Computed values

delta-Pd2Al3 (#164) by r²SCAN + Boltzmann transport (remark: this method missed its lab check) → electron-phonon resistivity at 295 K along [100] 5.56 μΩ·cm, phonon-limited electrical resistivity along c at 295 K 7.70 μΩ·cm, orientationally averaged phonon-limited resistivity at 295 K 6.13 μΩ·cm
LuNi2Si2 (#139) by r²SCAN + Boltzmann transport (remark: this method missed its lab check) → electron-phonon resistivity at 295 K along [100] 20.6 μΩ·cm, phonon-limited electrical resistivity along c at 295 K 11.4 μΩ·cm, orientationally averaged phonon-limited resistivity at 295 K 16.2 μΩ·cm
rock-salt YS (#225) by PBEsol + Boltzmann transport with electron-phonon scattering (remark: the same calculation in r2SCAN missed its lab check) → phonon-limited electrical resistivity at 295 K 18.4 μΩ·cm, electron mean free path λ at 295 K, from the ρλ product and the phonon-limited resistivity 5.28 nm
TiFe (Pm-3m) by RPBE + Boltzmann transport with electron-phonon scattering (remark: the same calculation in r2SCAN missed its lab check) → phonon-limited electrical resistivity at 295 K 7.95 μΩ·cm, electron mean free path λ at 295 K, from the ρλ product and the phonon-limited resistivity 28.0 nm